First-principles data

Task: estimate the LAK + Landauer transport result for Zn at the Σ5 (310)[001] symmetric tilt grain boundary in fcc Cu (substituting for Cu, 1.24 solute atoms per nm²) (remark: the same calculation in r2SCAN missed its lab check on pure metals' clean boundaries; may not be converged).
Answer: segregation-induced change in GB specific resistance -0.017 fΩ m², specific resistance 0.140 fΩ m², mean probability of electron backscattering at the interface 13.8 % and Landauer conductance divided by cross-sectional area 0.9844 ×10¹⁵ S/m²